Calculated properties

## PbGeCSi (P3m1), As substituting for Si (4-fold site), under -2.4% of biaxial strain in the (0001) plane, 25% As
DFT-PBEsol results
a-axis length: 3.727 Å
unit-cell edge length c: 13.01 Å
mean distance between the dopant and its 4 nearest neighbours: 2.467 Å
per-atom volume change ΔV/V0: 3.058 %

## NbSi2 (niobium silicide), (0001)-oriented slab, roughly 9 angstroms thick
DFT-PBEsol results
a-axis length: 4.772 Å
cell length b: 8.265 Å
average distance from each atom to its closest neighbor: 2.562 Å
thickness excluding van der Waals radii: 6.593 Å

## TiTaGeSi3 (C2, No. 5)
DFT-PBE results
a-axis length: 4.873 Å
cell length b: 8.431 Å
unit-cell edge length c: 4.973 Å
mass density: 7.177 g/cm³
average distance from each atom to its closest neighbor: 2.570 Å
β (conventional cell): 119.1 degrees

## Sc2PCl3 (P4/mmm, No. 123), Pb_Sc defect, substitution level 1/8
DFT-PBEsol results
a-axis length: 5.263 Å
unit-cell edge length c: 5.015 Å
mean distance between the dopant and its 6 nearest neighbours: 2.747 Å
per-atom volume change ΔV/V0: 5.862 %